Task: estimate the r2SCAN on r2SCAN+rVV10 geometries result for a W atom (bonded to 6 C) of intact adsorbed W(CO)6 on fluorinated monoclinic HfO2(-111), with 18.3 F per nm² (coverage 0.76 per nm²) (remark: the surface is metastable, as it has a lower form; a bond of the surface opens).
Answer: net Bader charge of the tungsten atom in the ground state 1.58 e, QTAIM charge of W in the presence of the core hole, including the hole's charge 1.32 e and core-hole-induced increase in the adsorbate's Bader electron count (overestimates CT) 0.06